First-principles data

Calculations on a Zn atom (neighbours O at 1.89, 1.96, 1.96 and 2.07 Å; nearest metal Ga at 2.99 Å; 5.54 Å from the defect) at an O vacancy holding one H (charge 0; as H on metal; the missing O was bonded to 2 In and 1 Zn; nearest metals Zn at 1.7 Å, In at 2.3 Å, In at 2.4 Å, Ga at 3.2 Å and Ga at 3.7 Å) in a-InGaZnO4 (low density, 4.75 g/cc) with HSE06 on r²SCAN geometries (remark: not checked against measurements; a learned potential made the glass; the isotropic part lacks core polarization; this form is never the stable one in HSE06) yield an isotropic value of the ⁶⁷Zn hyperfine A tensor of 9.9 MHz, a ⁶⁷Zn hyperfine coupling Axx (smallest-magnitude principal value) of 9.0 MHz, a ⁶⁷Zn hyperfine tensor eigenvalue of second-largest magnitude of 9.3 MHz and a zinc-67 principal hyperfine parameter A of largest magnitude of 11.4 MHz.
Calculations on a Zn atom (neighbours O at 1.90, 1.98 and 2.10 Å; H at 1.68 Å; nearest metal Zn at 2.78 Å; 1.68 Å from the defect) at an O vacancy holding one H (charge 0; as H on metal; the missing O was bonded to 1 Ga and 3 Zn; nearest metals Ga at 2.0 Å, Zn at 2.0 Å, Zn at 2.3 Å, Zn at 2.6 Å and Ga at 3.5 Å) in gallium zinc oxide (amorphous, 1 Ga per 2 Zn) with r²SCAN (remark: not checked against measurements; a learned potential made the glass; the isotropic part lacks core polarization; this form is never the stable one in HSE06) yield an isotropic value of the ⁶⁷Zn hyperfine A tensor of 16.7 MHz, a ⁶⁷Zn hyperfine coupling Axx (smallest-magnitude principal value) of 15.2 MHz, a ⁶⁷Zn hyperfine tensor eigenvalue of second-largest magnitude of 15.6 MHz and a zinc-67 principal hyperfine parameter A of largest magnitude of 19.3 MHz.
With r²SCAN, we obtain for a Zn atom (neighbours O at 1.94, 2.02 and 2.02 Å; nearest metal Zn at 2.73 Å; 1.82 Å from the defect) at an O vacancy (charge +1; the missing O was bonded to 1 Ga and 2 Zn; nearest metals Zn at 1.7 Å, Zn at 1.8 Å, Ga at 2.5 Å, Zn at 2.7 Å and Zn at 2.8 Å) in gallium zinc oxide (amorphous, 1 Ga per 5 Zn) (remark: not checked against measurements; a learned potential made the glass; the isotropic part lacks core polarization; this form is never the stable one in HSE06) an isotropic value of the ⁶⁷Zn hyperfine A tensor of 199 MHz, a ⁶⁷Zn hyperfine coupling Axx (smallest-magnitude principal value) of 187 MHz, a ⁶⁷Zn hyperfine tensor eigenvalue of second-largest magnitude of 190 MHz and a zinc-67 principal hyperfine parameter A of largest magnitude of 220 MHz.